According to vdW-DF-cx, Pb6S2TeSe3 (Cm) (remark: doubtful: it includes the strain energy of another functional's geometry) has a Pb3STe2–Pb3SSe2 mixing energy (P-3m1 endmembers as reference) of 5.748 meV atom⁻¹.